Computed values

## clean TiN(100), reaction ZrCp(NMe2)3 → Zr(C5H5)(NMe2)2* + NMe2* (ZrCp(NMe2)3 = (cyclopentadienyl)tris(dimethylamido)zirconium) at a full inhibitor layer of aniline (bound by aniline → C6H6N* + ½ H2; 4.5 per nm²), 1.78 nm² surface unit cell
optB88-vdW//r2SCAN+rVV10 results
remark: not checked against measurements; from a constrained structure, not a true saddle; the inhibitors move aside, over an unknown barrier
apparent activation energy relative to the separated reactants: 4.08 eV
change in transition-state energy due to the inhibitor (inhibited − uninhibited, most favorable site on each): 5.51 eV

## OH-covered m-HfO2(-111) (terminal hydroxyls: 2.3 nm⁻², bridging hydroxyls: 2.3 nm⁻²), reaction RuCp2 → Ru(C5H5)* + C5H5* (RuCp2 = bis(cyclopentadienyl)ruthenium), 1.31 nm² surface unit cell
optB88-vdW//r2SCAN+rVV10 results
remark: r2SCAN+rVV10 missed its lab check on barriers
apparent activation energy relative to the separated reactants: 1.11 eV

## amorphous SiO2 surface with an OH density of 4.1 nm⁻², reaction O-[C3H9Si]* + Mn(iPr-amd)2 → O-Mn(iPr-amd)* + [C3H9Si]iPr-amd (Mn(iPr-amd)2 = bis(N,N'-diisopropylacetamidinato)manganese) at a full inhibitor layer of (dimethylamino)trimethylsilane (bound by SiMe3(NMe2) + H* → SiC3H9* + C2H7N; 2.8 per nm²), less one molecule per cell,, 1.45 nm² surface unit cell
ωB97M-V//r2SCAN+rVV10 results
remark: not checked against measurements; a higher saddle may lie on the way; an unconfirmed saddle; one patch of a glass that a learned potential made; the slab has a lower form
apparent activation energy relative to the separated reactants: 1.70 eV

## bare W(110), reaction [C4H10O3Si]H* + Hf(NMe2)4 → [C4H10O3Si]Hf(NMe2)3* + HNMe2 (Hf(NMe2)4 = tetrakis(dimethylamido)hafnium) at a full inhibitor layer of butyltrihydroxysilane (bound by Si(nBu)(OH)3 → SiC4H11O3* + ½ H2; 5.4 per nm²), less one molecule per cell,, 1.48 nm² cell
rev-vdW-DF2//r2SCAN+rVV10 results
remark: not checked against measurements; the reference layer relaxed to a lower form
apparent activation energy relative to the separated reactants: 0.99 eV
activation energy Ea referenced to the adsorbed state: 1.53 eV
energy of the adsorbed products relative to the separated reactants: 0.61 eV
reaction energy from the separated reactants to the separated products: 0.42 eV

## bare Ru(0001) surface, reaction [C7H5O2]* + Ru(tmm)(CO)3 → [C7H5O2]Ru(tmm)(CO)2* + CO (Ru(tmm)(CO)3 = tricarbonyl(trimethylenemethane)ruthenium) at a full inhibitor layer of benzoic acid (bound by PhCOOH → C7H5O2* + ½ H2; 1.9 per nm²), 1.57 nm² surface unit cell
optB88-vdW//r2SCAN+rVV10 results
remark: not checked against measurements; an unconfirmed saddle
apparent activation energy relative to the separated reactants: 1.02 eV
activation energy Ea referenced to the adsorbed state: 1.75 eV

## β-Si3N4(0001) with 6.0 OH and 6.0 NH per nm², carrying the product of Ru(chd)(CO)3 → Ru(chd)(CO)2* + CO, reaction Ru(chd)(CO)2* + H2 → RuH(CO)2(chd·H)* (and then RuC8H10O2 leaves to the gas), 1.50 nm² surface unit cell
optB88-vdW//r2SCAN+rVV10 results
remark: not checked against measurements; a higher saddle may lie on the way; a lower path may exist; an unconfirmed saddle; the reference surface relaxed to a lower form; the saddle may be that of another motion; the slab has a lower form
apparent activation energy relative to the separated reactants: 0.78 eV

## bare Cu(100) surface, reaction Ru(EtCp)2 → C14H17Ru* + H* (by C-H scission; Ru(EtCp)2 = bis(ethylcyclopentadienyl)ruthenium) at a full inhibitor layer of aniline (bound by aniline → C6H6N* + ½ H2; 3.9 per nm²), less one molecule per cell,, 1.01 nm² surface unit cell
optB88-vdW//r2SCAN+rVV10 results
remark: not checked against measurements; the inhibitors move aside, over an unknown barrier
apparent activation energy relative to the separated reactants: 0.35 eV
change in transition-state energy due to the inhibitor (inhibited − uninhibited, most favorable site on each): 0.22 eV
energy of the adsorbed products relative to the separated reactants: -0.32 eV

## amorphous Al2O3 surface with an OH density of 7.2 nm⁻², reaction [C6H5N]H* + InCp → [C6H5N]In* + CpH (InCp = (cyclopentadienyl)indium) at a full inhibitor layer of aniline (bound by aniline + OH* → C6H6N* + H2O; 4.5 per nm²), less one molecule per cell,, 1.11 nm² surface unit cell
r2SCAN+rVV10 results
remark: not checked against measurements; one patch of a glass that a learned potential made; the slab has a lower form
apparent activation energy relative to the separated reactants: 0.98 eV
activation energy Ea referenced to the adsorbed state: 1.43 eV
energy of the adsorbed products relative to the separated reactants: 0.46 eV
reaction energy from the separated reactants to the separated products: 0.99 eV